First-principles data

zinc-blende carborundum, substitutional Pt impurity at the C site by HSE -> d_NN(Pt–Si) at q = +2 2.23 Å, off-center distance of the Pt dopant, charge state +2 0.00 Å, d_NN(Pt–Si) at q = +1 2.24 Å, off-center distance of the Pt dopant, charge state +1 0.26 Å, d_NN(Pt–Si) at q = 0 2.25 Å, off-center distance of the Pt dopant, charge state 0 0.43 Å
GeSi3 [P-4m2, No. 115], Pt interstitial, chemically ordered alloy by DD-RSH-CAM (remark: this charge state isn't settled) -> d_NN(Pt–Si) at q = +1 2.34 Å, d_NN(Pt–Si) at q = 0 2.35 Å